Calculated properties

Compound & Space group & Method & ΔH_mix relative to ZrPtGe (F4̄3m) and HfPtGe (F4̄3m) [meV atom⁻¹] \\
\hline
Pt₂ZrHfGe₂ & #115 & PET-OMat-S (machine-learned potential) & -0.738 \\